Computed values

1. Mg on the Cu site at the (112)[1-10] symmetric tilt grain boundary in θ-CuAl<sub>2</sub>, one solute atom per 0.83 nm²: r2SCAN meta-GGA (remark: not checked against measurements) lowest segregation energy, referenced to a substitutional site in bulk CuAl<sub>2</sub> (negative values favour segregation) -1.01 eV
2. vapor-phase ligand metathesis of Pt(CH<sub>2</sub>CHCH<sub>2</sub>)<sub>2</sub> with Si<sub>2</sub>H<sub>6</sub> giving PtH(CH<sub>2</sub>CHCH<sub>2</sub>) and CH<sub>2</sub>CHCH<sub>2</sub>SiH<sub>2</sub>SiH<sub>3</sub>: ωB97M-V//ωB97X-D3(BJ) (remark: not checked against measurements; a lower saddle may exist) singlet TS enthalpy at 298 K with respect to the isolated reactants (step 1 of 2) 18.3 kJ/mol
3. beryllium and zirconium co-doped zinc blende AlN, 16.7 at.% Be and 16.7 at.% Zr on the cation sublattice, stress-free, one quasi-random Al32Be8Zr8N48 cell: DFT-LDA (remark: not checked against measurements) lattice constant a 4.380 Å
4. amorphous phase of In-Ga-Zn-O with 5:1:6 cation stoichiometry, O atom (bonded to 1 In, 1 Ga and 1 Zn; 2.97 Å from the defect) at an O vacancy with one H 2.1 Å away (charge -1; as H on metal; the missing O was bonded to 2 In and 2 Zn; the metals nearest to the vacant site are In at 1.4 Å, Zn at 2.2 Å, Zn at 2.6 Å, Zn at 2.7 Å and In at 2.7 Å): r2SCAN meta-GGA (remark: such values missed their lab check; a learned potential made the glass; the structure isn't a minimum in HSE06; it may ionize in a larger cell; metals trap two of the electrons, and in HSE06 such forms are almost never as stable as charge +1) C_Q (e²qQ/h) of ¹⁷O 3.77 MHz, electric-field-gradient (EFG) asymmetry η 0.77
5. molybdenite (molybdenum(IV) sulfide) (P6<sub>3</sub>/mmc), substitutional nitrogen impurity at the sulfur site next to a substitutional nitrogen impurity at the sulfur site, 2H polytype, at the measured lattice, charge 0, D3h symmetry, local vibrational mode: the highest of 4, mainly a stretch of N-N: RPBE (remark: the structure may be metastable in r2SCAN) harmonic vibrational wavenumber 731 1/cm
6. amorphous In-Ga-Zn oxide (In:Ga:Zn = 4:1:1), In atom (with a share of the trapped electrons; neighbours O at 2.08, 2.13, 2.27 and 2.44 Å; nearest metal In at 2.90 Å; 1.73 Å from the defect) at an O vacancy (charge 0; the missing O was bonded to 3 In; nearest metals In at 1.7 Å, In at 2.1 Å, In at 2.5 Å, In at 3.1 Å and In at 3.1 Å): r2SCAN ΔSCF (remark: not checked against measurements; a learned potential made the glass; it may ionize in a larger cell) ΔBE(In 3d) relative to the In mean in the defect-free film -0.23 eV
7. zircon-type hafnium orthosilicate, substitutional iron impurity at the hafnium site, net spin 7 μB at charge +1 and 6 μB at charge 0, in a metastable form at charge 0: r2SCAN meta-GGA (remark: one charge would lose its carrier to a band; depends on the cell's size; such values missed their lab check) effective phonon energy ħΩ in charge state +1, along the +1/0 configuration coordinate 16 meV, relaxation energy in charge state 0, from the equilibrium geometry of charge state +1 0.37 eV, Huang–Rhys factor for lattice relaxation after the charge-state change +1 → 0, evaluated in charge state 0 6.4, effective phonon energy ħΩ in charge state 0, along the +1/0 configuration coordinate 20 meV, luminescence band width at 0 K for capture of an electron by the defect with charge +1 0.40 eV
8. CH<sub>3</sub>OH on iridium(111) with a Me-amd precoverage of 2.5 per nm², 1.61 nm² cell, Me-amd: N,N'-dimethylacetamidinate: rev-vdW-DF2 net Bader charge of the adsorbate -0.08 e, adsorption-induced work function change 0.12 eV, highest adsorbate normal-mode frequency (harmonic approximation) 3324 1/cm
9. FeAl (Pm-3m), in shear on (112) along [-1-11], other stresses relaxed: r2SCAN meta-GGA (remark: a lower, probably false magnetic state was set aside; run without spin, though a magnetic state lies lower at the highest stress) deformation energy (1.4% strain in shear) 0.6 meV atom⁻¹, deformation energy (3.5% strain in shear) 3.9 meV atom⁻¹, deformation energy (7% strain in shear) 15.2 meV atom⁻¹
10. aqueous-phase Hf–O bond scission in the cluster model Hf(OH)<sub>3</sub>–OZr(OH)<sub>3</sub> of doped or mixed HfO<sub>2</sub> by a HF + H<sub>3</sub>O⁺ etchant, 3 further explicit waters, etchant at 1 mol/L, its parts already together, a path on which the metal first binds the new group: ωB97M-V/SMD//B3LYP-D4 (remark: this method missed its lab check; includes the metal's uptake of water; the metal may hold too few waters; forms with a further bridge, which can be much lower, were left out) ΔE<sub>el</sub>(separated reactants → reactant complex) -232.7 kJ/mol, electronic energy of the second saddle point (2 H transferred) relative to the separated-reactant asymptote -223.5 kJ/mol
11. clean (111) surface of nickel, Mo atom (in ClMoO2; bonded to 2 O and Cl, and to Ni of the surface) of reacted MoO2Cl2 (split into ClMoO2 (on Ni) and Cl (on Ni)), coverage 1.20 per nm²: RPBE ΔSCF on r2SCAN+rVV10 geometries (remark: not checked against measurements; other products may be lower; less sure for a transition metal in a compound) vacuum-referenced Mo 3d5/2 binding-energy shift (work function of the adsorbate-free surface added) vs. gas-phase MoO<sub>2</sub>Cl<sub>2</sub> (Mo bonded to 2 O and 2 Cl) -4.95 eV
12. amorphous oxide of In and Ga in the atomic ratio 1:2, O atom (bonded to 2 In and 1 Ga; 3.43 Å from the defect) at interstitial H (charge -1; as a hydroxyl; nearest metals Ga at 2.3 Å, Ga at 2.4 Å, Ga at 2.6 Å, Ga at 3.0 Å and In at 3.3 Å): HSE06 on r2SCAN geometries (remark: such values missed their lab check; a learned potential made the glass; metals trap two of the electrons, and in HSE06 such forms are almost never as stable as charge +1) C_Q (e²qQ/h) of ¹⁷O 5.03 MHz
13. amorphous InGaZnO4 with 6.9 OH per nm², band of the wag of CH2 bonded to C and N (mixed with the umbrella of CH3 bonded to C; 2 modes per cell) at the reacting site before the step O-H* + O-SiH2(NEt2)* → (O)2SiH2* + HNEt2 (earlier: SiH2(NEt2)2 binds at O-H and loses NEt2 as HNEt2), 1.2 nm² cell: DFT (PBEsol) (remark: such values missed their lab check in r2SCAN+rVV10; one small patch, and a learned potential made the glass) intensity-weighted band center in the harmonic approximation 1341 1/cm
14. zinc-blende cadmium(II) telluride (F-43m), substitutional tin impurity at the cadmium site, with the pure elements as reservoirs: rev-vdW-DF2 with HSE06 band edges (remark: not checked against measurements) ΔH<sub>f</sub> (E<sub>F</sub> = E<sub>VBM</sub> + E<sub>g</sub>/2) 1.14 eV, lowest-formation-energy charge state at midgap 1 e
15. rhenium (Re) (P6<sub>3</sub>/mmc), vacancy-mediated lanthanum diffusion, on Re's site, paired with a vacancy of Re: r2SCAN meta-GGA (remark: not checked against measurements) activation energy for migration in three dimensions 2.66 eV, highest transition-state energy among the impurity hops, referenced to the ground-state impurity–vacancy complex 2.66 eV
16. unsupported ML h-BN, one impact of a neutral 25 eV Ar atom, incident along the normal, aimed at a point 0.1 Å from the middle of the widest gap between the top atoms, on a line that passes 1.35 Å from N at the top and 1.38 Å from B at the top, slab at 0 K, depths below the host's highest atom, negative above it: r2SCAN molecular dynamics (remark: one trajectory, not a mean) projectile nearest-neighbour distance after 75.9 fs 3.29 Å, projectile nearest-neighbour distance after 100.5 fs 3.43 Å